{"compound": "orthorhombic Hf3Pd4Si4", "space_group": "Immm, no. 71", "system": "point defect Ge(Si) (next to 6 Hf, 2 Pd and 1 Si), Ge doping level: 12.5%", "method": "DFT (PBEsol)", "DOS within ~0.4 eV of E_F [states/eV per atom]": 0.329}
{"compound": "rhombohedral Hf2ZrC2", "space_group": "R-3m, no. 166", "method": "r2SCAN-L", "DOS within ~0.4 eV of E_F [states/eV per atom]": 0.487}